Calculated properties

Crystal & Case & Theory & Remark & Result \\
\hline
the reaction cyclo[CH(SiCl2)CHCHCHCH]* → cyclo[CH(SiCl)CHCHCHCH]* + Cl* on Si/Ti-terminated C54-TiSi2(131) (axes a < b < c) & - & rev-vdW-DF2 & not checked against measurements & reaction energy (each species adsorbed separately) -0.51 eV \\
the reaction CH3CH2OH* → CH3CHOH* + H* on Rh(111) precovered with 2.5 Me-amd per nm² & 1.57 nm² cell, Me-amd: N,N'-dimethylacetamidinate & r²SCAN+rVV10//rev-vdW-DF2 & not checked against measurements; the slab's lower magnetic state isn't used & reaction energy (each species adsorbed separately) -0.20 eV \\
CH$_3$OH* → CH$_3$* + OH* on CO-precovered Ir(211) (9.1 CO/nm²) & 1.09 nm² of surface per periodic cell & optB88-vdW//rev-vdW-DF2 & not checked against measurements & reaction energy (each species adsorbed separately) 0.43 eV \\
Zn(C$_2$H$_5$)F* dissociation into ZnF* and C$_2$H$_5$* on Pt(111) & - & optB88-vdW//rev-vdW-DF2 & this method puts whole depositions too far uphill & reaction energy (each species adsorbed separately) -1.14 eV \\
the reaction AlCl3* → AlCl2* + Cl* on Al-terminated NiAl(100) & - & rev-vdW-DF2 & this method puts whole depositions too far uphill & reaction energy (each species adsorbed separately) -0.01 eV \\
the reaction HfH(NH)Cl* → HfH(NH)* + Cl* on Hf/N-terminated HfN(100) & - & RPBE//rev-vdW-DF2 & this method puts whole depositions too far uphill & reaction energy (each species adsorbed separately) 0.39 eV \\
the reaction CH3NC(CH3)NC* + O* → CH2NC(CH3)NC* + OH* on Co(0001) & - & optB88-vdW//rev-vdW-DF2 & not checked against measurements & reaction energy (each species adsorbed separately) 0.46 eV \\
the reaction CH3CH2I* → C2H5* + I* on Ru(0001) precovered with 2.0 CH2CHCHCH2 per nm² & 1.02 nm² cell & r²SCAN+rVV10//rev-vdW-DF2 & not checked against measurements & reaction energy (each species adsorbed separately) -1.92 eV \\
reaction Al(N(CH3)2)2(Cp)* → Al(N(CH3)2)(Cp)* + N(CH3)2* on Al-terminated D023-ZrAl3(110) & - & RPBE//rev-vdW-DF2 & this method puts whole depositions too far uphill & reaction energy (each species adsorbed separately) -0.87 eV \\
a-Al$_3$O$_3$N & reaction Al-O + H2 → Al-H + H-O of one molecule with one Al-O bond, cleavage of one 1.74 Å bond selected for a low-lying TS, attacked Al coordinated to 3 O and 1 N, departing O to 3 Al at 117° and 126° relative to the cleaved bond & r²SCAN on r²SCAN+rVV10 geometries & the same calculation in r2SCAN+rVV10 missed its lab check on reaction energies; a learned potential made the glass; other bonds change too; the search is unsure in glasses with a metal; the attacked bond doesn't fully break & reaction energy (from the free gas and the empty glass, negative if favourable) 1.15 eV \\
surface reaction CH$_3$OH_ads → CH$_3$_ads + OH_ads on Mo(321) with a Br precoverage of 6.3 × 10¹⁴ atoms/cm² & 1.11 nm² of surface per periodic cell & r²SCAN+rVV10//rev-vdW-DF2 & not checked against measurements & reaction energy (each species adsorbed separately) -1.64 eV \\
surface step Ni(CH$_3$N(CH$_3$)CH$_2$CHN(CH$_3$)CH$_3$)Cl$_2$* → NiCl$_2$* + CH$_3$N(CH$_3$)CH$_2$CHN(CH$_3$)CH$_3$* on the Ni(111) surface & - & optB88-vdW//rev-vdW-DF2 & this method puts whole depositions too far uphill & reaction energy (each species adsorbed separately) 0.08 eV \\
Si0.5Ge0.5(100)-(2×1), with one Cl on each dimer atom & etch step Cl(g) → Cl (on its neighbour Si), with none of the surface's bonds parted (the first reaction of Cl• near the Ge-Si back bond of (*Si)2(*SiCl)GeCl), near the site: one Si atom starts bonded to Si at 2.35, Ge at 2.38, Ge at 2.40, Ge at 2.40 Å, 1.22 nm² cell & r²SCAN+rVV10 & not checked against measurements; its electronic state is in doubt; one random arrangement of the alloy; without the halogen atom's spin-orbit coupling & reaction energy (from the separated reactants to the product) -1.81 eV \\
CoCl$_2$(ads) → CoCl(ads) + Cl(ads) on CoSi$_2$(111) (Si termination, H precoverage 10.8 nm⁻²) & 1.12 nm² of surface per periodic cell & optB88-vdW//rev-vdW-DF2 & this method puts whole depositions too far uphill & reaction energy (each species adsorbed separately) -0.46 eV \\
Al(CH$_3$CH(CH$_2$)CH$_3$)2Cl* ⟶ Al(CH$_3$CH(CH$_2$)CH$_3$)2* + Cl* over Al/Cu-terminated η2-CuAl(001) (cell axes b < c < a) & - & RPBE//rev-vdW-DF2 & this method puts whole depositions too far uphill & reaction energy (each species adsorbed separately) 0.05 eV \\
the reaction SiHCl3* → SiHCl2* + Cl* on Si-terminated tetragonal MoSi2(112) precovered with 2.4 (CH3)3CN per nm² & 1.65 nm² cell & rev-vdW-DF2 & not checked against measurements; the layer rearranges into a higher form than its reference, and a lower one may exist & reaction energy (each species adsorbed separately) -0.78 eV \\